Computed values

| formula | space group | method | Hf-5d N(E_F) per eV per Hf atom | Co-3d N(E_F) per eV per Co atom |
|---|---|---|---|---|
| orthorhombic Hf3Co2 | Immm | DFT (r2SCAN) | 0.90 | 0.76 |